Calculated properties

[RPA@r2SCAN] tetragonal sulfur dioxide (SO2) (I41/amd, no. 141): E − E(Aea2) = 1363 meV atom⁻¹